Calculated properties

[rev-vdW-DF2//r2SCAN+rVV10] clean (100) surface of TiN, reaction C2H5S* → C2H4 + S* + H* at a full inhibitor layer of ethanethiol (bound by EtSH → C2H5S* + ½ H2; 5.0 per nm²), 1.78 nm² cell (remark: r2SCAN+rVV10 missed its lab check on layers' densities and losses): energy barrier = 2.24 eV, reaction energy ΔE, products in the adsorbed state = 2.05 eV, overall reaction energy to the desorbed, non-interacting products = 1.99 eV, energy of desorption of the volatile product = -0.07 eV
[r2SCAN+rVV10] bare amorphous HfO2, reaction [C6H5N]H* + Ru(EtCp)2 → [C6H5N]Ru(EtCp)* + EtCpH (Ru(EtCp)2 = bis(ethylcyclopentadienyl)ruthenium) at a full inhibitor layer of aniline (bound by aniline → C6H6N* + H*; 1.7 per nm²), 1.19 nm² cell (remark: not checked against measurements; crowded by its periodic images; one patch of a glass that a learned potential made): activation energy from the adsorbed state = 3.36 eV
[ωB97M-V//r2SCAN+rVV10] a-Si₃N₄ with 4.3 F/nm² and 4.3 NH/nm², reaction N-H* + Ru(EtCp)2 → N-Ru(EtCp)* + EtCpH (Ru(EtCp)2 = bis(ethylcyclopentadienyl)ruthenium), 1.16 nm² cell (remark: r2SCAN+rVV10 missed its lab check on barriers; crowded by its periodic images; its edge-sharing tetrahedra may be unusually reactive; one patch of a glass that a learned potential made; the slab has a lower form): activation energy from the adsorbed state = 2.90 eV
[ωB97M-V//r2SCAN+rVV10] H-terminated Si(110) (one H per top-layer Si atom), reaction Si-H* + Ge2H6 → Si-GeH2(GeH3)* + H2, 1.25 nm² cell (remark: r2SCAN+rVV10 missed its lab check on barriers; a lower path may exist): activation energy from the adsorbed state = 2.97 eV, transition-state energy referenced to the reactants at infinite separation = 2.65 eV
[HSE06-D3(BJ)//r2SCAN+rVV10] α-cristobalite SiO₂(101) slab terminated with NH₂ at 4.9 groups/nm², reaction Mo(CO)6 → MoC6O6(NH2)* (in which the surface's Si-N bond parts, with what it took from the surface in brackets), 1.63 nm² cell (remark: r2SCAN+rVV10 missed its lab check on barriers; the slab has a lower form; the surface is metastable, as it has a lower form): activation energy from the adsorbed state = 1.49 eV, transition-state energy referenced to the reactants at infinite separation = 0.93 eV
[r2SCAN+rVV10] bare Cu(111), reaction Ta(NtBu)(NMe2)3 → C10H26N4Ta* + H* (by C-H scission; Ta(NtBu)(NMe2)3 = (tert-butylimido)tris(dimethylamido)tantalum), 1.48 nm² cell (remark: this method missed its lab check on barriers): activation energy from the adsorbed state = 1.02 eV, transition-state energy referenced to the reactants at infinite separation = -1.01 eV
[r2SCAN+rVV10] W(110) (clean surface), reaction C2F3O* + H2O → C2HF3O + OH* at a full inhibitor layer of CF3COOH (bound by CF3COOH → C2OF3* + O* + ½ H2; 3.4 per nm²), 1.48 nm² cell (remark: this method missed its lab check on layers' densities and losses): activation energy from the adsorbed state = 0.79 eV, transition-state energy referenced to the reactants at infinite separation = -0.12 eV, E(adsorbed products) − E(separated reactants) = -0.74 eV, net reaction energy with reactants and products at infinite separation = 0.87 eV, reaction energy including product desorption, relative to the separated reactants, with the surface annealed = 0.79 eV, energy of desorption of the volatile product = 1.61 eV